Computed values

Task: estimate the HSE06+D3 result for rhombohedral ThCaN2 (R-3m).
Answer: formation energy -1.6 eV/atom

Q: What does DFT-PBE give for orthorhombic HgAs (Cmce) (nonmagnetic calculation)?
A: The formation energy is 0.1 eV/atom.

Task: estimate the r2SCAN+rVV10 result for rhombohedral BiCsS2 (R-3m).
Answer: formation energy -0.9 eV/atom

Task: estimate the DFT-r2SCAN result for monoclinic InGdF6 (P21/m).
Answer: formation energy -3.6 eV/atom

Task: estimate the DFT-HSE06 result for LuScF6 (Fm-3m).
Answer: formation energy -4.2 eV/atom

Q: What does r2SCAN+rVV10 give for Pu2C3-type La2C3?
A: The formation energy is -0.3 eV/atom.

Task: estimate the r2SCAN+U result for LiFe2TiO6 (P1).
Answer: formation energy -2.1 eV/atom

Q: What does DFT-r2SCAN give for Ag3BiCl6 (C2/m)?
A: The formation energy is -0.8 eV/atom.

Task: estimate the DFT-r2SCAN result for cubic Co3Fe4Si (Im-3m).
Answer: formation energy -0.1 eV/atom

Task: estimate the rev-vdW-DF2 result for pyrite-type MgTe2.
Answer: formation energy -0.6 eV/atom

Q: What does r2SCAN+rVV10 give for monoclinic BiBaKCl6 (Pc)?
A: The formation energy is -2.0 eV/atom.

Task: estimate the r2SCAN+rVV10 result for monoclinic CuN2H6Br (C2/c).
Answer: formation energy -0.4 eV/atom

Task: estimate the DFT-r2SCAN result for triclinic AgKC2O5 (P1).
Answer: formation energy -1.3 eV/atom

Task: estimate the DFT-r2SCAN result for tetragonal Pt4CoFe11 (P-4m2).
Answer: formation energy -0.2 eV/atom

Task: estimate the HSE06+D3 result for tetragonal BaTl4Se3 (I4/mcm).
Answer: formation energy -0.8 eV/atom

Q: What does DFT-r2SCAN give for orthorhombic ordered InCr3Se2.5S3.5 (Imm2)?
A: The formation energy is -0.9 eV/atom.

Task: estimate the DFT-r2SCAN result for orthorhombic RuUGe (Pnma) (nonmagnetic calculation).
Answer: formation energy -0.4 eV/atom

Task: estimate the r2SCAN+rVV10 result for trigonal LaI2 (P-3m1).
Answer: formation energy -1.6 eV/atom

Task: estimate the r2SCAN+rVV10 result for orthorhombic MgTlBr3 (Pnma).
Answer: formation energy -1.4 eV/atom

Task: estimate the DFT-r2SCAN result for ThOsSe (F-43m).
Answer: formation energy -0.4 eV/atom

Q: What does r2SCAN+rVV10 give for trigonal Li4P2Se6 (P-31m)?
A: The formation energy is -0.9 eV/atom.

Task: estimate the DFT-r2SCAN result for rhombohedral Li4NCl (R-3m).
Answer: formation energy -1.0 eV/atom

Task: estimate the DFT-r2SCAN result for hexagonal SnHfPt2 (P63/mmc).
Answer: formation energy -0.9 eV/atom

Q: What does r2SCAN+rVV10 give for cubic BiAc2As (Fd-3m)?
A: The formation energy is -1.5 eV/atom.